Calculated properties

We ran PBEsol on rescaled r2SCAN geometries on one additional O atom incorporated in an amorphous Ni50Zr50 matrix (single model, transition state limiting the easiest long-range path, neighbours Ni (1.92 Å), Zr (2.05 Å), Zr (2.09 Å), Zr (2.45 Å), ZPE not included) (remark: not checked against measurements; for H in metallic glasses such barriers are mostly above the measured ones; a learned potential made the glass) and found that its activation energy of permeation (per atom, from triplet O2 gas) is -3.42 eV and its activation energy of diffusion is 1.56 eV.
We ran RPBE on rescaled r2SCAN geometries on an extra N atom in amorphous Al60Ti40 (in one cell, at the highest saddle of the easiest endless path, with nearby atoms Al 1.86, Al 1.92, Ti 1.97, Ti 2.00, Ti 2.49 Å away, without zero-point energy) (remark: not checked against measurements; for H in metallic glasses such barriers are mostly above the measured ones; a learned potential made the glass) and found that its activation energy of permeation (per atom, from N2 gas) is -0.48 eV and its activation energy of diffusion is 1.89 eV.
We ran PBEsol on rescaled r2SCAN geometries on one additional B atom incorporated in an amorphous Ti35Si22N43 matrix (single model, transition state limiting the easiest long-range path, neighbours N (1.44 Å), Ti (2.14 Å), Ti (2.23 Å), Ti (2.30 Å), ZPE not included) (remark: not checked against measurements; an unconverged hop may be higher; for H in metallic glasses such barriers are mostly above the measured ones; a learned potential made the glass) and found that its activation energy of permeation (per atom, from α-rhombohedral B) is 1.23 eV and its activation energy of diffusion is 1.41 eV.
We ran RPBE on rescaled r2SCAN geometries on one additional H atom incorporated in an amorphous Ru80P20 matrix (one supercell, highest-energy transition state of the easiest percolating path, with Ru atoms at 1.69, 1.71 and 1.75 Å, ZPE not included) (remark: the same calculation in r2SCAN missed its lab check on diffusion barriers; for H in metallic glasses such barriers are mostly above the measured ones; a learned potential made the glass) and found that its activation energy of permeation (per atom, from H2 gas) is 0.77 eV and its activation energy of diffusion is 0.57 eV.
We ran RPBE on rescaled r2SCAN geometries on one additional Ar atom incorporated in an amorphous WN matrix (ensemble average over cells, no zero-point contribution) (remark: not checked against measurements; leaves out a cell with no converged saddle; for H in metallic glasses such barriers are mostly above the measured ones; a learned potential made the glass) and found that its activation energy of permeation (per atom, from Ar gas) is 9.58 eV.
When one additional F atom incorporated in an amorphous W2C matrix (ensemble average over cells, no zero-point contribution) is calculated with PBEsol on rescaled r2SCAN geometries (remark: not checked against measurements; the search's rougher settings may have chosen the wrong site or path; the chain of hops may not join up in DFT; an unconverged hop may be higher; for H in metallic glasses such barriers are mostly above the measured ones; a learned potential made the glass), the activation energy of permeation (per atom, from F2 gas) is 0.99 eV.
We ran PBEsol on rescaled r2SCAN geometries on one additional C atom incorporated in an amorphous W4N matrix (in one cell, at the highest saddle of the easiest endless path, with nearby atoms W 2.01, W 2.07, W 2.24, W 2.24, W 2.54 Å away, without zero-point energy) (remark: not checked against measurements; a cell of the glass isn't fully settled; the settled glass's own saddles weren't calculated, which makes the barrier unsure; for H in metallic glasses such barriers are mostly above the measured ones; a learned potential made the glass) and found that its activation energy of permeation (per atom, from diamond) is 0.97 eV and its activation energy of diffusion is 1.83 eV.
When one additional C atom incorporated in an amorphous Ta50N32O18 matrix (ensemble average over cells, no zero-point contribution) is calculated with RPBE on rescaled r2SCAN geometries (remark: not checked against measurements; a cell of the glass isn't fully settled; the settled glass's own saddles weren't calculated, which makes the barrier unsure; leaves out a cell with no converged saddle; for H in metallic glasses such barriers are mostly above the measured ones; a learned potential made the glass), the activation energy of permeation (per atom, from diamond) is 2.28 eV.
When one additional C atom incorporated in an amorphous Ru72B28 matrix (in one cell, at the highest saddle of the easiest endless path, with nearby atoms Ru 1.92, Ru 1.96, Ru 2.01, Ru 2.03, Ru 2.05 Å away, without zero-point energy) is calculated with DFT-r2SCAN (remark: not checked against measurements; for H in metallic glasses such barriers are mostly above the measured ones; a learned potential made the glass), the activation energy of permeation (per atom, from diamond) is 2.09 eV.
We ran PBEsol on rescaled r2SCAN geometries on one additional N atom incorporated in an amorphous Ru70Ta30 matrix (in one cell, at the highest saddle of the easiest endless path, with nearby atoms Ru 1.94, Ru 2.00, Ru 2.00, Ta 2.27, Ta 2.46, Ta 2.60 Å away, without zero-point energy) (remark: not checked against measurements; for H in metallic glasses such barriers are mostly above the measured ones; a learned potential made the glass) and found that its activation energy of permeation (per atom, from N2 gas) is 0.32 eV and its activation energy of diffusion is 1.64 eV.
When one additional O atom incorporated in an amorphous Hf41Si11N48 matrix (single model, transition state limiting the easiest long-range path, neighbours Si (1.61 Å), Hf (2.38 Å), Hf (2.43 Å), Hf (2.52 Å), ZPE not included) is calculated with DFT-r2SCAN (remark: not checked against measurements; an unconverged hop may be higher; for H in metallic glasses such barriers are mostly above the measured ones; a learned potential made the glass), the activation energy of permeation (per atom, from triplet O2 gas) is -2.50 eV and the activation energy of diffusion is 2.17 eV.
We ran PBEsol on rescaled r2SCAN geometries on one additional S atom incorporated in an amorphous Ta36Si14N50 matrix (single model, transition state limiting the easiest long-range path, neighbours Si (2.03 Å), Ta (2.34 Å), Ta (2.61 Å), Ta (2.63 Å), ZPE not included) (remark: not checked against measurements; a cell of the glass isn't fully settled; the settled glass's own saddles weren't calculated, which makes the barrier unsure; for H in metallic glasses such barriers are mostly above the measured ones; a learned potential made the glass) and found that its activation energy of permeation (per atom, from triplet S2 gas) is 1.79 eV.